| Compound | Functional | Applied gate bias [V] | Capacitance-equivalent SiO₂ thickness [nm] |
|---|---|---|---|
| H/Si2/H stack charged with 1E13 electrons/cm² | Quantum ESPRESSO (PBE, charged gate) | 1.86 | 1.69 |
| H\|Si1Ge1\|CH3 at −1.5% strain with 25×10¹² electrons per cm² | VASP (PBE, rigid bands) | 3.26 | 1.65 |
| H\|Si1Ge1\|Br at −1.5% strain with 25×10¹² electrons per cm² | VASP (PBE, rigid bands) | 3.24 | 1.65 |
| H\|Ge3\|H at +1% strain with 16.5×10¹² holes per cm² | r2SCAN | -1.39 | 1.74 |